Calculations on Ga2AlN2P (space group P3m1) with DFT (PBEsol) yield an intrinsic resistivity at 300 K of 43 μΩ-cm. Calculations on LuNaO₂ (space group P6₃/mmc) with HSE06 hybrid DFT yield a computed electronic band gap of 5.3 eV.